Calculated properties

surface reaction Ni(CH2CHCH2)2(ads) → Ni(CH2CHCH2)(CH2CHCH)(ads) + H(ads) on Ni/Si-terminated NiSi(111) initially covered with 5.2 Cl adatoms per nm², 1.16 nm² cell; rev-vdW-DF2 (remark: the barrier may be too high, as the path starts above the reactants' lowest state; the layer rearranges into a higher form than its reference, and a lower one may exist; the search may have missed a lower arrangement of the layer); C-H separation at the saddle point for the dissociating bond 1.40 Å; imaginary frequency of the transition state (magnitude, rigid slab) 1134 cm-1; Bader charge on the adsorbate in the transition state (net) -1.65 e; ΔZPE‡ (forward) -0.14 eV
oxidative addition Rh(CH2CHCH2)(CO)2(g) + CH3OH(g) → RhH(CH2CHCH2)(CH3O)(CO)2(g); transition-state theory with Eckart tunneling on ωB97M-V//ωB97X-D3(BJ) (remark: this method missed its lab check on rates; may be far slower at low pressure); base-10 logarithm of the limiting high-pressure rate constant k∞ in cm³ molecule⁻¹ s⁻¹ at 100 °C -38.4; base-10 logarithm of the limiting high-pressure rate constant k∞ in cm³ molecule⁻¹ s⁻¹ at 200 °C -33.4; base-10 logarithm of the limiting high-pressure rate constant k∞ in cm³ molecule⁻¹ s⁻¹ at 300 °C -30.1; base-10 logarithm of the limiting high-pressure rate constant k∞ in cm³ molecule⁻¹ s⁻¹ at 400 °C -27.8
non-crystalline HfO2 carrying 6.7 OH per nm² of surface, I atom (in I3Si; bonded to Si; one of 3 alike) of reacted SiI4 (split into I3Si (on O) and I (on Hf)), coverage 0.84 per nm²; HSE06 ΔSCF on r2SCAN+rVV10 geometries (remark: its lab check passed, but had no case like this; one small patch, and a learned potential made the glass; other products may be lower); I 3d5/2 core ionization energy (relative to the vacuum level of the surface with no adsorbate, calibrated using one experimental peak) 624.81 eV
MgO (magnesia) [Fm-3m, #225], Hg substitutional on Mg (Hg(Mg)), net spin 1 μB at charge -1 and 0 μB at charge -2; HISS; ΔQ (-1/-2) 1.27 amu^½ Å; maximum atomic displacement between charge states -1 and -2 0.09 Å
reaction Rh(EtCp)(cod)* → Rh(cyclo[C(CHCH3)CHCHCHCH])(cod)* + H* on Rh(111) precovered with 7.6 O per nm², 1.57 nm² cell, cod: 1,5-cyclooctadiene; RPBE//rev-vdW-DF2 (remark: includes a transfer of charge that depends on the cell, and is probably overstated; the layer has a lower arrangement that the search missed; the layer rearranges into a higher form than its reference, and a lower one may exist; the search may have missed a lower arrangement of the layer; the reactant is unbound in this method, so this means little); activation barrier relative to the adsorbed reactant 2.00 eV
clean W(110) surface, surface W atom (bonded to 10 W, and to Cl and W of the adsorbate; 0.1 Å above the adsorbate-free surface's top heavy atom; one of 4 alike) beside reacted WCl6 (split into Cl4W (on W) and 2 × Cl (on W)), coverage 0.88 per nm²; RPBE ΔSCF on r2SCAN+rVV10 geometries (remark: its lab check passed, but had no case like this; other products may be lower); EB(W 4f7/2) (EF = 0, calibrated to one experimental line) 31.38 eV; W 4f7/2 relative binding energy (substrate line set to zero) -0.01 eV
HfO2/SiO2/(110) Si heterostructure, O vacancy (charge 0; 0.9 Å into the amorphous HfO2 from the SiO2/HfO2 interface nearest the channel's upper face; nearest its centre are Hf at 1.9 Å, Hf at 2.1 Å and Hf at 2.1 Å) in a stack; PBEsol on HSE06 geometries (remark: atoms' shifts narrowly missed their lab check; one small model of the interface); defect-induced initial-state Hf 4f core-level shift for one atom 1.9 Å from the defect center 0.01 eV; average initial-state Hf 4f BE shift due to the defect for 2 atoms 2.1 Å from its center -0.02 eV; defect-induced initial-state O 1s core-level shift for one atom 2.3 Å from the defect center 0.48 eV; defect-induced initial-state O 1s core-level shift for one atom 2.5 Å from the defect center 0.15 eV; defect-induced initial-state O 1s core-level shift for one atom 2.7 Å from the defect center 0.19 eV; defect-induced initial-state O 1s core-level shift for one atom 2.8 Å from the defect center 0.02 eV
MgZnO2 in space group Pmc2₁ doped to 2.6×10²¹ cm⁻³ with Zr on the Mg sublattice (12.5% of sites), ordered alloy, periodic array of neutral dopants, at the undoped r2SCAN lattice, site symmetry m, no spin-orbit coupling; r²SCAN (remark: not checked against measurements; the host is distorted throughout the cell; another form is close in energy, and other methods may prefer it); calculated Eg between filled and empty bands (doped supercell, sampled k-points) 1.016 eV